First-principles data

* aqueous cleavage of the Sn-O bond of Sn(OH)3-OZn(OH)(H2O)2 (a cluster model of an oxide of In, Ga, Zn or Sn, such as IGZO or ITO) by HF2⁻, microsolvated by 3 extra waters, 1 mol/L etchant, metal binds the entering ligand first: ωB97M-V/C-PCM//B3LYP-D4 (remark: this method missed its lab check; in ωB97M-V/SMD it lies below a neighboring minimum, so is no barrier from that side; includes the metal's uptake of water; the metal may hold too few waters; forms with a further bridge, which can be much lower, were left out) free energy of the hydrogen-transfer transition state TS2 with respect to the isolated reactants at 25 °C -84.4 kJ/mol